DFT results

Compound  Case  Method  Remark  log10 of the surface reaction rate constant relative to the adsorbed state, k in s⁻¹, T = 250 °C
methylated amorphous SiO2 as a model for SiOCH, with 2.8 Si–CH3 nm⁻² and 1.4 OH nm⁻²  reaction C-H* + RuO4 → C-(RuO4·H)* at a full inhibitor layer of butylphosphonic acid (bound by BuPO3H2 + OH* → PC4H10O3* + H2O; 0.7 per nm²), supercell area 1.45 nm², p_gas = 10 Pa  transition-state theory on optB88-vdW//r²SCAN+rVV10  not checked against measurements; one patch of a glass that a learned potential made; the slab may have a lower form; with estimated vibrations  0.9